First-principles data

Calculations on ordered TiV₂Mo₀.₅W₀.₅Si₂ (Cm) with PET-OMAD-S (machine-learned potential) yield a transverse wave speed c_T in a polycrystalline solid of 2.666 km s⁻¹ and an elastic Debye temperature θ_D of 373.6 K.